| Formula | Symmetry | System | Method | Remark | Result |
|---|---|---|---|---|---|
| Sr2ScRuO6 | No. 148 | neutral oxygen vacancy, 30-atom cell | PBEsol | not the ground state | density of states within about 0.4 eV of the Fermi energy 0.306 states/eV per atom; degree of spin polarisation around E_F -43.74 %; cell spin magnetic moment 7 μ_B; maximum local spin moment 1.355 μ_B |
| Hf4InN | P2/m | Sn substituting for Hf (site 3 of 5), 12.5% Sn | AM05 | doubtful: the average over energy may be far from the value at the Fermi level itself, and can even change the other way | density of states within about 0.4 eV of the Fermi energy 0.551 states/eV per atom |